According to r²SCAN+rVV10, adsorbed SiF4 on bare Mo(110) (coverage 0.89 per nm², reacted: split into SiF3 (on Mo) and F (on Mo), 1 Si-F bond opened) (remark: this method missed its lab check; other products may be lower) has an energy of reactive adsorption from the gas phase, negative for exothermic adsorption of -1.42 eV.

According to HSE06-D3//r²SCAN+rVV10, NH on α-quartz SiO2(0001) with 9.7 geminal silanols per nm² (coverage 0.70 per nm², reacted: NOH2 (with OH from the surface, on Si)) (remark: the same calculation in r2SCAN+rVV10 missed its lab check; other products may be lower) has an energy of reactive adsorption from the gas phase, negative for exothermic adsorption of -1.40 eV.

According to HSE06-D3//r²SCAN+rVV10, adsorbed CHF3 on a bare β-Si3N4 (0001) surface (coverage 0.67 per nm², reacted: split into CHF (on N) and 2 × F (on Si), 2 C-F bonds opened) (remark: not checked against measurements; the surface is metastable, as it has a lower form; other products may be lower) has an energy of reactive adsorption from the gas phase, negative for exothermic adsorption of -5.15 eV.

At the r²SCAN+rVV10 level, NF3 adsorbed on TiN(111), with a full layer of O in the places of the next N, and H on one O in three (coverage 1.08 per nm², reacted: split into NF2 (on Ti) and F (on Ti), 1 F-N bond opened) (remark: not checked against measurements; an idealized termination; other products may be lower) shows an energy of reactive adsorption from the gas phase, negative for exothermic adsorption of -3.47 eV.

According to ωB97M-V//r²SCAN+rVV10, AlMe3 adsorbed on bare β-Ga2O3(010) (coverage 0.73 per nm², reacted: split into AlC2H6 (on Ga and O) and CH3 (on Ga), 1 Al-C bond opened) (remark: not checked against measurements; counts from the monomer, though the vapour can be largely dimers; the surface is metastable, as it has a lower form; other products may be lower) has an energy of reactive adsorption from the gas phase, negative for exothermic adsorption of -4.86 eV.

According to RPBE, adsorbed SiH4 on bare W(110) (coverage 0.88 per nm², reacted: split into SiH3 (on W) and H (on W), 1 Si-H bond opened) (remark: the same calculation in r2SCAN+rVV10 missed its lab check; other products may be lower) has an energy of reactive adsorption from the gas phase, negative for exothermic adsorption of -2.54 eV.

At the r²SCAN+rVV10 level, SOCl2 adsorption on Si(100)-2×1 with a single Cl on each atom of every dimer (coverage 0.85 per nm², reacted: split into SCl2 (unbound) and O (on Si), 1 S-O bond opened) (remark: not checked against measurements; other products may be lower) shows an energy of reactive adsorption from the gas phase, negative for exothermic adsorption of -2.55 eV.

At the HSE06-D3//r²SCAN+rVV10 level, SF6 adsorbed on bare bixbyite Y2O3(111) (coverage 0.52 per nm², reacted: split into SF4 (on Y) and 2 × F (on Y), 2 S-F bonds opened) (remark: not checked against measurements; other products may be lower) shows an energy of reactive adsorption from the gas phase, negative for exothermic adsorption of -1.21 eV.

At the RPBE-D3//r²SCAN+rVV10 level, SiMe3(NMe2) adsorbed on bare rutile SnO2(110) (coverage 0.78 per nm², reacted: its Si on 1 O, rearranged, and in the adsorbate 1 Si-C bond opened and 1 C-N bond formed) (remark: not checked against measurements; electrons probably enter the slab's conduction band, so it's sensitive to the cell and method; depends on the slab's thickness; other products may be lower) shows an energy of reactive adsorption from the gas phase, negative for exothermic adsorption of -2.62 eV.

According to r²SCAN+rVV10, adsorbed BH3 on bare Ir(111) (coverage 0.98 per nm², reacted: split into BH (on Ir) and 2 × H (on Ir), 2 B-H bonds opened) (remark: this method missed its lab check; counts from the monomer, though the vapour can be largely dimers; other products may be lower) has an energy of reactive adsorption from the gas phase, negative for exothermic adsorption of -3.41 eV.

According to HSE06-D3//r²SCAN+rVV10, WOCl4 on bare alpha-Al2O3(0001) (coverage 0.73 per nm², reacted: split into WOCl2 (on Al and O) and 2 × Cl (on Al), 2 W-Cl bonds opened) (remark: not checked against measurements; other products may be lower) has an energy of reactive adsorption from the gas phase, negative for exothermic adsorption of -3.44 eV.

At the r²SCAN+rVV10 level, AlHMe2 adsorbed on bare CoSi2(111), ending in a Si-Co-Si trilayer (coverage 0.91 per nm², reacted: split into AlCH3 (on Co and Si), H (on Co and Si) and CH3 (on Si), 1 Al-H and 1 Al-C bonds opened) (remark: not checked against measurements; counts from the monomer, though the vapour can be largely dimers; other products may be lower) shows an energy of reactive adsorption from the gas phase, negative for exothermic adsorption of -3.64 eV.